Relaxed structures from a DFT study of Pt on Ge's site at the Lomer edge dislocation in Ge (Fd-3m)

They can include metastable forms and reference structures, such as a clean host or a free molecule. Learned potentials proposed many of the starting structures, and made any amorphous part.

The defect in the dipole's cell (Ge559Pt, charge +2), relaxed in r2SCAN:
560
Lattice="19.962 -20.1924 -2.0262 19.9653 20.1924 1.9898 0 0 16.0607" pbc="T T T"
Ge 30.616 -4.758 -0.247
Ge 26.409 -4.937 -0.061
Ge 34.812 -4.94 -0.059
Ge 33.423 -0.574 -0.081
Ge 20.059 -18.037 -0.017
Ge 22.159 -16.595 -0.024
Ge 18.175 -16.547 -0.018
Ge 20.504 -12.272 -0.023
Ge 24.507 -12.274 -0.025
Ge 16.602 -12.214 -0.02
Ge 12.664 -12.092 -0.014
Ge 10.645 -10.77 -0.011
Ge 14.671 -10.77 -0.018
Ge 18.573 -10.794 -0.023
Ge 22.509 -10.818 -0.026
Ge 26.57 -10.848 -0.027
Ge 8.646 -6.779 -0.007
Ge 12.643 -6.778 -0.014
Ge 16.523 -6.61 -0.02
Ge 20.401 -6.484 -0.026
Ge 24.439 -6.437 -0.033
Ge 28.569 -6.296 -0.049
Ge 32.654 -6.301 -0.041
Ge 10.644 -5.481 -0.01
Ge 6.778 -5.269 -0.006
Ge 14.512 -5.269 -0.014
Ge 18.362 -5.052 -0.022
Ge 22.344 -5.024 -0.029
Ge 9.4 -1.316 -0.011
Ge 11.891 -1.316 -0.009
Ge 5.649 -0.821 -0.002
Ge 15.642 -0.821 -0.017
Ge 1.618 -0.741 0.001
Ge 19.676 -0.743 -0.022
Ge 23.722 -0.681 -0.032
Ge 37.502 -0.678 -0.035
Ge 30.612 -3.227 1.864
Ge 28.249 -1.951 1.943
Ge 32.973 -1.949 1.946
Ge 19.676 -19.446 1.986
Ge 22.346 -15.161 1.985
Ge 18.373 -15.133 1.99
Ge 20.406 -13.698 1.986
Ge 24.431 -13.739 1.982
Ge 16.524 -13.586 1.986
Ge 10.645 -9.433 1.998
Ge 14.67 -9.429 1.99
Ge 18.574 -9.397 1.985
Ge 22.512 -9.362 1.98
Ge 26.575 -9.341 1.977
Ge 30.61 -9.33 1.976
Ge 8.627 -8.11 2
Ge 12.662 -8.109 1.994
Ge 16.6 -7.981 1.989
Ge 20.501 -7.913 1.982
Ge 24.511 -7.908 1.975
Ge 28.586 -7.82 1.961
Ge 10.645 -4.18 1.997
Ge 6.873 -3.908 2.003
Ge 14.419 -3.908 1.992
Ge 18.169 -3.634 1.983
Ge 22.162 -3.589 1.977
Ge 26.286 -3.49 1.96
Ge 34.936 -3.491 1.965
Ge 8.873 -2.603 1.996
Ge 12.418 -2.605 1.999
Ge 5.194 -2.217 2.003
Ge 16.097 -2.217 1.991
Ge 20.056 -2.15 1.987
Ge 24.086 -2.104 1.974
Ge 37.134 -2.103 1.967
Ge 8.283 1.971 2.001
Ge 13.009 1.971 1.996
Ge 4.117 2.11 2.005
Ge 17.177 2.109 1.992
Ge 21.199 2.153 1.986
Ge 25.145 2.216 1.979
Ge 36.079 2.222 1.975
Ge 28.837 2.589 1.961
Ge 32.385 2.588 1.966
Ge 10.645 3.245 1.998
Ge 6.31 3.496 2
Ge 14.981 3.495 1.997
Ge 19.097 3.598 1.995
Ge 23.083 3.642 1.996
Ge 26.837 3.897 1.985
Ge 34.383 3.898 1.971
Ge 30.611 4.165 1.973
Ge 8.625 7.831 1.998
Ge 12.67 7.83 1.997
Ge 16.748 7.918 1.997
Ge 20.752 7.919 1.994
Ge 24.653 7.977 1.989
Ge 28.592 8.099 1.982
Ge 10.646 9.342 1.994
Ge 14.684 9.344 1.997
Ge 18.746 9.373 1.996
Ge 22.682 9.398 1.993
Ge 26.584 9.421 1.988
Ge 24.734 13.582 1.99
Ge 20.856 13.708 1.997
Ge 16.82 13.754 1.996
Ge 22.894 15.139 1.99
Ge 18.913 15.168 1.991
Ge 30.61 -4.776 3.935
Ge 20.052 -18.042 3.998
Ge 18.167 -16.555 3.992
Ge 22.153 -16.597 3.99
Ge 20.506 -12.269 3.992
Ge 24.509 -12.271 3.99
Ge 16.602 -12.214 3.996
Ge 12.663 -12.094 4.002
Ge 10.645 -10.771 4.005
Ge 14.67 -10.771 3.998
Ge 18.573 -10.794 3.993
Ge 22.511 -10.814 3.989
Ge 26.574 -10.841 3.986
Ge 8.646 -6.778 4.009
Ge 12.644 -6.777 4.001
Ge 16.525 -6.609 3.995
Ge 20.404 -6.483 3.989
Ge 24.439 -6.443 3.984
Ge 28.562 -6.308 3.973
Ge 32.658 -6.309 3.975
Ge 10.644 -5.481 4.005
Ge 6.777 -5.269 4.009
Ge 14.514 -5.269 4.001
Ge 18.365 -5.052 3.993
Ge 22.348 -5.024 3.988
Ge 26.41 -4.945 3.976
Ge 34.809 -4.946 3.978
Ge 9.399 -1.315 4.004
Ge 11.891 -1.316 4.006
Ge 5.643 -0.823 4.013
Ge 15.646 -0.822 3.998
Ge 1.609 -0.745 4.016
Ge 19.683 -0.746 3.993
Ge 23.732 -0.694 3.985
Ge 37.49 -0.693 3.982
Ge 27.841 -0.56 3.972
Ge 33.382 -0.558 3.977
Ge 7.869 0.555 4.008
Ge 13.421 0.555 4.003
Ge 3.762 0.693 4.01
Ge 17.528 0.692 4.001
Ge 21.578 0.746 3.995
Ge 25.614 0.824 3.988
Ge 35.609 0.826 3.977
Ge 29.364 1.317 3.981
Ge 31.857 1.317 3.984
Ge 10.646 4.779 4.006
Ge 6.443 4.958 4.008
Ge 14.85 4.957 4.005
Ge 18.91 5.031 4.002
Ge 22.885 5.055 4
Ge 26.74 5.261 3.989
Ge 34.481 5.261 3.979
Ge 30.612 5.468 3.982
Ge 8.596 6.313 4.006
Ge 12.695 6.312 4.005
Ge 16.823 6.453 4.005
Ge 20.851 6.492 4.004
Ge 24.731 6.605 3.998
Ge 28.612 6.767 3.989
Ge 32.609 6.769 3.982
Ge 14.683 10.849 4.004
Ge 18.745 10.829 4.004
Ge 22.683 10.795 4.001
Ge 26.585 10.762 3.995
Ge 24.656 12.21 3.996
Ge 16.746 12.281 3.999
Ge 20.755 12.278 4.002
Ge 12.674 12.369 3.991
Ge 19.097 16.604 4.001
Ge 23.088 16.557 4.001
Ge 21.202 18.043 3.994
Ge 19.676 -19.446 6.004
Ge 22.343 -15.163 5.998
Ge 18.371 -15.135 5.999
Ge 20.404 -13.699 5.996
Ge 24.429 -13.739 5.995
Ge 16.524 -13.586 6.002
Ge 10.645 -9.433 6.013
Ge 14.671 -9.428 6.005
Ge 18.575 -9.397 6
Ge 22.513 -9.362 5.997
Ge 26.578 -9.338 5.995
Ge 30.61 -9.332 5.994
Ge 8.626 -8.11 6.015
Ge 12.662 -8.109 6.009
Ge 16.601 -7.981 6.004
Ge 20.502 -7.913 5.998
Ge 24.512 -7.909 5.996
Ge 28.591 -7.816 5.993
Ge 10.644 -4.18 6.012
Ge 6.872 -3.908 6.018
Ge 14.419 -3.908 6.007
Ge 18.17 -3.635 5.999
Ge 22.162 -3.593 5.996
Ge 26.281 -3.494 5.993
Ge 34.94 -3.494 5.997
Ge 30.611 -3.243 5.994
Ge 8.872 -2.603 6.011
Ge 12.417 -2.605 6.014
Ge 5.192 -2.218 6.019
Ge 16.098 -2.217 6.007
Ge 20.058 -2.15 6.004
Ge 24.084 -2.106 5.998
Ge 37.134 -2.105 5.991
Ge 28.248 -1.963 5.993
Ge 32.972 -1.963 5.996
Ge 8.28 1.971 6.016
Ge 13.01 1.97 6.01
Ge 4.113 2.109 6.019
Ge 17.179 2.109 6.007
Ge 21.202 2.15 6.002
Ge 25.158 2.212 5.998
Ge 36.063 2.214 5.991
Ge 28.838 2.599 5.993
Ge 32.383 2.598 5.997
Ge 10.644 3.243 6.013
Ge 6.307 3.495 6.014
Ge 14.982 3.494 6.012
Ge 19.1 3.596 6.01
Ge 23.088 3.636 6.008
Ge 26.838 3.904 6.002
Ge 34.381 3.905 5.988
Ge 30.61 4.175 5.995
Ge 8.624 7.831 6.013
Ge 12.67 7.831 6.013
Ge 16.747 7.92 6.013
Ge 20.751 7.922 6.008
Ge 24.654 7.977 6.005
Ge 28.593 8.097 5.998
Ge 10.647 9.341 6.01
Ge 14.682 9.348 6.012
Ge 18.744 9.375 6.011
Ge 22.682 9.398 6.008
Ge 26.585 9.419 6.002
Ge 24.732 13.583 6.005
Ge 16.819 13.748 6.01
Ge 20.852 13.708 6.011
Ge 22.891 15.139 6.006
Ge 18.908 15.168 6.007
Ge 20.056 -18.038 8.013
Ge 22.157 -16.595 8.005
Ge 18.172 -16.549 8.004
Ge 20.504 -12.272 8.006
Ge 24.507 -12.273 8.001
Ge 16.602 -12.214 8.011
Ge 12.664 -12.092 8.018
Ge 10.644 -10.77 8.02
Ge 14.671 -10.77 8.012
Ge 18.573 -10.794 8.007
Ge 22.509 -10.817 8.004
Ge 26.572 -10.845 8.002
Ge 8.645 -6.779 8.023
Ge 12.643 -6.777 8.016
Ge 16.524 -6.609 8.01
Ge 20.404 -6.484 8.005
Ge 24.439 -6.444 8.005
Ge 28.562 -6.309 8.013
Ge 32.658 -6.309 8.016
Ge 10.643 -5.481 8.02
Ge 6.776 -5.269 8.024
Ge 14.513 -5.269 8.016
Ge 18.364 -5.052 8.01
Ge 22.348 -5.025 8.009
Ge 26.41 -4.946 8.011
Ge 34.808 -4.946 8.013
Ge 9.399 -1.315 8.019
Ge 11.891 -1.316 8.021
Ge 5.644 -0.822 8.028
Ge 15.645 -0.822 8.013
Ge 1.609 -0.745 8.033
Ge 19.682 -0.745 8.01
Ge 23.732 -0.694 8.008
Ge 37.49 -0.693 8.004
Ge 27.84 -0.559 8.012
Ge 33.38 -0.559 8.017
Ge 7.869 0.555 8.022
Ge 13.42 0.555 8.018
Ge 3.762 0.692 8.025
Ge 17.528 0.692 8.016
Ge 21.578 0.746 8.013
Ge 25.613 0.825 8.013
Ge 35.608 0.826 8.001
Ge 29.363 1.317 8.006
Ge 31.856 1.317 8.009
Ge 10.646 4.779 8.02
Ge 6.442 4.958 8.021
Ge 14.85 4.957 8.019
Ge 18.91 5.03 8.016
Ge 22.884 5.056 8.011
Ge 26.739 5.26 8.011
Ge 34.481 5.261 8.001
Ge 30.611 5.468 8.008
Ge 8.596 6.312 8.02
Ge 12.695 6.311 8.019
Ge 16.823 6.452 8.019
Ge 20.85 6.492 8.015
Ge 24.73 6.605 8.014
Ge 28.612 6.767 8.007
Ge 32.608 6.768 8
Ge 18.743 10.829 8.019
Ge 22.681 10.796 8.015
Ge 26.585 10.762 8.01
Ge 14.678 10.854 8.02
Ge 24.655 12.21 8.011
Ge 16.744 12.282 8.02
Ge 20.752 12.279 8.018
Ge 12.665 12.376 8.022
Ge 19.096 16.6 8.02
Ge 23.086 16.557 8.017
Ge 21.198 18.042 8.011
Ge 30.609 -4.777 8.054
Ge 19.684 -19.443 10.019
Ge 22.345 -15.161 10.014
Ge 18.371 -15.135 10.017
Ge 20.403 -13.7 10.012
Ge 24.431 -13.739 10.01
Ge 16.523 -13.587 10.017
Ge 10.644 -9.433 10.028
Ge 14.67 -9.428 10.02
Ge 18.573 -9.398 10.015
Ge 22.511 -9.364 10.011
Ge 26.573 -9.345 10.009
Ge 30.608 -9.33 10.011
Ge 8.626 -8.11 10.03
Ge 12.662 -8.109 10.024
Ge 16.6 -7.982 10.019
Ge 20.5 -7.914 10.014
Ge 24.509 -7.911 10.015
Ge 28.58 -7.826 10.022
Ge 10.644 -4.18 10.027
Ge 6.872 -3.908 10.033
Ge 14.418 -3.908 10.022
Ge 18.168 -3.634 10.015
Ge 22.16 -3.589 10.015
Ge 26.285 -3.491 10.024
Ge 34.935 -3.49 10.029
Ge 8.872 -2.603 10.026
Ge 12.417 -2.605 10.029
Ge 5.194 -2.217 10.034
Ge 16.096 -2.217 10.022
Ge 20.055 -2.15 10.021
Ge 24.086 -2.104 10.022
Ge 37.133 -2.102 10.015
Ge 28.247 -1.95 10.043
Ge 32.97 -1.951 10.047
Ge 8.282 1.971 10.03
Ge 13.009 1.97 10.025
Ge 4.115 2.11 10.034
Ge 17.176 2.109 10.022
Ge 21.198 2.153 10.017
Ge 25.143 2.218 10.017
Ge 36.076 2.218 10.01
Ge 28.836 2.589 10.025
Ge 32.384 2.588 10.029
Ge 10.645 3.244 10.027
Ge 6.309 3.496 10.028
Ge 14.981 3.494 10.026
Ge 19.097 3.596 10.023
Ge 23.082 3.642 10.019
Ge 26.837 3.898 10.019
Ge 34.383 3.898 10.005
Ge 30.61 4.165 10.017
Ge 8.623 7.831 10.028
Ge 12.669 7.83 10.027
Ge 16.746 7.92 10.025
Ge 20.751 7.92 10.023
Ge 24.652 7.977 10.021
Ge 28.591 8.099 10.014
Ge 10.646 9.341 10.03
Ge 14.68 9.349 10.028
Ge 18.744 9.375 10.026
Ge 22.681 9.398 10.023
Ge 26.583 9.42 10.017
Ge 24.731 13.583 10.02
Ge 16.818 13.748 10.031
Ge 20.851 13.708 10.027
Ge 22.89 15.139 10.022
Ge 18.907 15.169 10.028
Ge 30.61 -3.228 10.125
Ge 20.058 -18.036 12.029
Ge 18.17 -16.55 12.022
Ge 22.158 -16.595 12.02
Ge 20.504 -12.273 12.022
Ge 24.507 -12.274 12.018
Ge 16.602 -12.214 12.026
Ge 12.664 -12.092 12.032
Ge 10.644 -10.77 12.035
Ge 14.671 -10.77 12.027
Ge 18.573 -10.795 12.023
Ge 22.508 -10.818 12.019
Ge 26.57 -10.848 12.017
Ge 8.645 -6.779 12.038
Ge 12.642 -6.778 12.031
Ge 16.522 -6.61 12.025
Ge 20.399 -6.484 12.019
Ge 24.436 -6.439 12.019
Ge 28.564 -6.304 12.027
Ge 32.648 -6.296 12.036
Ge 10.643 -5.481 12.035
Ge 6.777 -5.269 12.039
Ge 14.512 -5.269 12.031
Ge 18.361 -5.052 12.025
Ge 22.342 -5.025 12.025
Ge 26.406 -4.942 12.046
Ge 9.399 -1.316 12.033
Ge 11.89 -1.316 12.037
Ge 5.648 -0.821 12.043
Ge 15.641 -0.821 12.028
Ge 1.616 -0.741 12.047
Ge 19.675 -0.743 12.025
Ge 23.721 -0.681 12.024
Ge 37.499 -0.679 12.022
Ge 7.871 0.556 12.038
Ge 13.418 0.556 12.032
Ge 3.767 0.694 12.04
Ge 17.523 0.693 12.03
Ge 21.57 0.748 12.026
Ge 25.61 0.832 12.021
Ge 35.61 0.831 12.011
Ge 29.359 1.282 12.024
Ge 31.86 1.282 12.028
Ge 10.646 4.779 12.035
Ge 6.443 4.958 12.037
Ge 14.849 4.957 12.033
Ge 18.909 5.03 12.03
Ge 22.884 5.055 12.028
Ge 26.739 5.258 12.025
Ge 34.481 5.26 12.015
Ge 30.611 5.472 12.02
Ge 8.596 6.312 12.036
Ge 12.695 6.311 12.035
Ge 16.823 6.452 12.032
Ge 20.851 6.491 12.031
Ge 24.731 6.604 12.029
Ge 28.61 6.767 12.022
Ge 32.61 6.769 12.014
Ge 18.743 10.828 12.035
Ge 22.681 10.795 12.03
Ge 26.584 10.762 12.025
Ge 14.681 10.851 12.037
Ge 24.654 12.21 12.026
Ge 16.744 12.283 12.04
Ge 20.753 12.279 12.034
Ge 19.096 16.604 12.039
Ge 23.087 16.557 12.033
Ge 21.2 18.042 12.028
Ge 34.807 -4.936 12.051
Ge 27.804 -0.579 12.073
Ge 33.412 -0.581 12.084
Ge 12.669 12.372 12.054
Ge 30.597 -4.761 12.235
Ge 19.686 -19.443 14.034
Ge 22.346 -15.161 14.03
Ge 18.371 -15.135 14.033
Ge 20.404 -13.7 14.029
Ge 24.431 -13.739 14.027
Ge 16.524 -13.587 14.031
Ge 10.645 -9.433 14.043
Ge 14.67 -9.428 14.035
Ge 18.572 -9.398 14.03
Ge 22.51 -9.364 14.026
Ge 26.569 -9.351 14.025
Ge 30.609 -9.326 14.024
Ge 8.626 -8.11 14.046
Ge 12.662 -8.109 14.039
Ge 16.6 -7.981 14.034
Ge 20.499 -7.914 14.029
Ge 24.507 -7.912 14.025
Ge 28.568 -7.832 14.022
Ge 10.645 -4.18 14.043
Ge 6.876 -3.908 14.048
Ge 14.415 -3.909 14.038
Ge 18.159 -3.634 14.029
Ge 22.143 -3.584 14.026
Ge 26.279 -3.424 14.019
Ge 34.943 -3.422 14.03
Pt 30.615 -3.132 14.023
Ge 8.874 -2.603 14.041
Ge 12.416 -2.605 14.045
Ge 5.2 -2.216 14.049
Ge 16.09 -2.216 14.037
Ge 20.043 -2.15 14.034
Ge 24.064 -2.106 14.028
Ge 37.156 -2.104 14.022
Ge 28.355 -2.048 14.016
Ge 32.866 -2.041 14.039
Ge 8.283 1.972 14.046
Ge 13.009 1.971 14.04
Ge 4.118 2.111 14.049
Ge 17.175 2.11 14.037
Ge 21.198 2.154 14.031
Ge 25.145 2.216 14.03
Ge 36.077 2.219 14.022
Ge 28.843 2.589 14.024
Ge 32.379 2.589 14.028
Ge 10.645 3.244 14.043
Ge 6.311 3.496 14.044
Ge 14.981 3.494 14.042
Ge 19.097 3.597 14.039
Ge 23.085 3.64 14.038
Ge 26.84 3.894 14.032
Ge 34.38 3.895 14.018
Ge 30.61 4.17 14.025
Ge 8.624 7.83 14.043
Ge 12.669 7.83 14.042
Ge 16.748 7.917 14.039
Ge 20.752 7.919 14.038
Ge 24.653 7.977 14.035
Ge 28.591 8.099 14.029
Ge 10.646 9.341 14.046
Ge 14.684 9.344 14.042
Ge 18.745 9.373 14.042
Ge 22.682 9.398 14.038
Ge 26.583 9.421 14.033
Ge 24.732 13.582 14.035
Ge 20.854 13.709 14.042
Ge 16.817 13.756 14.048
Ge 22.893 15.14 14.038
Ge 18.911 15.169 14.045
Ge 27.811 -0.583 15.967
Ge 13.418 0.556 16.048
Ge 17.524 0.694 16.046
Ge 21.571 0.749 16.042
Ge 25.613 0.828 16.039
Ge 35.614 0.836 16.031
Ge 29.362 1.281 16.024
Ge 31.863 1.283 16.027
Ge 14.85 4.957 16.049
Ge 18.91 5.03 16.045
Ge 22.885 5.055 16.043
Ge 26.74 5.259 16.036
Ge 34.482 5.26 16.026
Ge 30.612 5.472 16.031
Ge 16.823 6.452 16.049
Ge 20.852 6.491 16.048
Ge 24.731 6.604 16.044
Ge 28.611 6.767 16.036
Ge 32.611 6.769 16.029
Ge 18.746 10.827 16.05
Ge 22.683 10.795 16.046
Ge 26.585 10.762 16.041
Ge 24.655 12.21 16.042
Ge 20.755 12.278 16.048
Ge 23.097 16.558 16.047
Ge 21.214 18.044 16.042
Ge 7.872 0.556 16.053
Ge 3.768 0.694 16.056
Ge 10.646 4.779 16.051
Ge 6.444 4.958 16.053
Ge 8.596 6.312 16.052
Ge 12.695 6.312 16.05
Ge 14.687 10.842 16.05
Ge 16.747 12.281 16.05
Ge 12.687 12.362 16.051
Ge 19.115 16.609 16.051
